- ZnTe, Sn_Te, in the q = -2 charge state: r2SCAN meta-GGA distance between Sn and its 4 nearest Zn neighbours 2.51 Å, Sn–Zn stretching force constant for the 4 nearest Zn neighbors 7.1 eV/Å²